At the r2SCAN level, orthorhombic Fe₅CoNi₄ [Cmmm] shows an electronic DOS in a window of about ±0.2 eV centered on the Fermi energy of 0.703 states/eV per atom, a spin polarization ratio near the Fermi energy of -62.02 % and a largest local spin magnetic moment μ_spin of 2.854 μ_B.
At the rVV10 level, SnS2 [P42/nmc] shows a calculated band gap Eg of 0.59 eV. In the lab, SnS2 (berndtite, P-3m1) shows a band gap of 2.1 eV.
At the PET-MAD-S 1.6 (machine-learned potential) level, monoclinic ordered MgGeP₁.₅As₀.₅ [Pm] (P1 site ordering, fraction of unlike pairs = 58%) shows a bulk modulus of 59 GPa.
According to MACE-MPA-0 (machine-learned potential), orthorhombic AlWTiHf₂N₅ [Imm2] has a bulk modulus of 256 GPa.
At the r2SCAN level, tetragonal Ca₂Au₄GaGe₃ [P4̄m2] (under 8 GPa) (remark: doubtful: the average over energy may be far from the value at the Fermi level itself, and can even change the other way) shows an electronic DOS in a window of about ±0.2 eV centered on the Fermi energy of 0.353 states/eV per atom.
At the PET-OMAD-S (machine-learned potential) level, tetragonal Nb₃Mo₅ [P4/mmm] shows an elastic stiffness constant C44 of 60.72 GPa, a Poisson's ratio (Hill) of 0.344, a polycrystalline longitudinal sound velocity of 5.713 km/s, a vt (polycrystal) of 2.789 km/s and a Debye temperature (elastic) of 369.7 K.
At the r2SCAN level, trigonal Ni₅BiIn₉ [P31m] shows an electronic DOS in a window of about ±0.4 eV centered on the Fermi energy of 0.418 states/eV per atom.
According to WC, rhombohedral CsK₂Au₃Sb₂ [R3̄m] (remark: without LO-TO splitting) has a highest-frequency Γ mode without LO–TO splitting of 192 cm⁻¹.
At the PBEsol level, monoclinic germanium oxide [P2₁/c] shows a density ρ of 3.295 g/cm3, a mean NN distance of 1.750 Å, a cell length a of 14.06 Å, a length of lattice vector b of 5.126 Å, a c-axis lattice parameter of 18.06 Å and a lattice angle β of the conventional cell of 103.5 degrees. Measurements on GeO2 (α, tetragonal, P42/mnm) find a density of 6.239 g/cm³ (293 K).
According to r2SCAN+D3(BJ), CdI2-type titanium ditelluride (under uniaxial strain of +1% in the [112̄0] direction, other dimensions fixed) has a mean NN distance of 2.760 Å, a distance from tellurium to the closest atom in its first coordination shell of 2.760 Å and a longest Te–X distance (X = first-shell neighbor) of 2.768 Å.
At the TASK level, CoNiAl2 [I4/mmm] shows an electronic DOS in a window of about ±0.2 eV centered on the Fermi energy of 0.620 states/eV per atom.
According to PBEsol, HgMg2S2Se [P3m1] has a conduction-band effective mass of 0.11 m₀.
According to PBEsol, rhombohedral KSmO₂ [R3̄m] (+2.25% axial strain in the [112̄0] direction) has a c-axis lattice parameter of 18.32 Å, a density ρ of 5.489 g/cm3, a mean NN distance of 2.444 Å, a distance from potassium to the closest atom in its first coordination shell of 2.782 Å, a longest K–X distance (X = first-shell neighbor) of 2.817 Å and a mean transverse normal strain of -0.568 %. In experiments on unstrained KSmO2 (α-NaFeO2 type, R-3m), a = 3.55, c = 18.55 Å (X-ray powder diffraction) and the density is 5.45 g/cm³ (X-ray density).
At the LDA level, Ni3Si [Fm-3m] (remark: doubtful: it includes the strain energy of another functional's geometry) shows a formation energy from the elements of -0.43 eV/atom. Measurements on Ni3Si (Pm-3m) find a formation enthalpy of -149 kJ/mol (298 K).
At the M11-L level, monoclinic Ca₂PdIr₃Ge₂P₂ [C2] shows an electronic DOS in a window of about ±0.2 eV centered on the Fermi energy of 0.425 states/eV per atom.
At the PBEsol level, MgMnNi2N [P4/mmm] shows a cell length a of 3.844 Å, a c-axis lattice parameter of 3.686 Å, a density ρ of 6.420 g/cm3 and a mean NN distance of 2.039 Å.